- Cu2GeTeS2 [Imm2]: r2SCAN meta-GGA net magnetization 0.0 μB per atom
- O<sub>4</sub>PbZr [I4<sub>1</sub>/a, no. 88], (0 0 1) surface: r2SCAN meta-GGA E<sub>surf</sub> 1.0 J/m2